Computed values

[r²SCAN] MgRuSn4 [I4/mcm]: TCR at 300 K = 0.36 % per K, electrical resistivity at 77 K = 5.6 μΩ·cm, electrical resistivity ρ at 300 K of a 8 nm wire oriented along the most favourable of the three axes = 23 μΩ·cm, current-weighted average electron MFP ⟨ℓ⟩ at 300 K = 19 nm, Drude lifetime τD at T = 300 K = 24 fs, Wiedemann–Franz estimate of κe at T = 300 K = 22 W/(m·K)
[r²SCAN+SOC] cubic perovskite HgRbF3, conduction electrons (remark: The undoped crystal's own electrons and holes change the coefficient by 10 μV/K or more up to 10¹⁸ per cm³ at 900 K, and the second set's often at heavier doping and lower temperature too. Those values hang on the gap, and on giving electrons and holes the same relaxation time. r2SCAN usually makes a gap too narrow. HSE06 gives these bands a gap of 2.21 eV): thermopower S with 1e+18 carriers/cm³ at 600 K = -456 uV/K, thermopower S with 1e+19 carriers/cm³ at 600 K = -262 uV/K, thermopower S with 1e+20 carriers/cm³ at 600 K = -98 uV/K
[r²SCAN] LiNa3P2O7 [No. 20]: maximum polar LO phonon wavenumber = 1199 1/cm
[r²SCAN+rVV10 and r²SCAN] MgCl2·H2O [Pnma]: vibrational frequency with the highest IR intensity = 3617 1/cm, maximum IR mode intensity = 1301 km/mol, sum of infrared (IR) band intensities = 3682 km/mol, maximum polar LO phonon wavenumber = 3668 1/cm